First-principles data

r²SCAN+rVV10 on r²SCAN geometries predicts that (100) cleavage through a layer of substitutional Ca on Mo sites in molybdenum (Mo) (Im-3m, No. 229) (2.52 Ca per nm² or 1 per 4 primitive cells of the plane, neutral cell, cut between atomic planes 1.58 Å apart) (remark: not checked against measurements; r2SCAN probably overstates the clean faces' magnetism) has a rigid ΔW_sep per Ca atom (doped minus pure crystal) of -3.50 eV, a rigid-block cohesive strength estimated at the separation of maximum traction in r2SCAN of 36.4 GPa and a relative change in peak traction compared with the pure crystal, estimated at the r2SCAN peak opening of -18.4 %.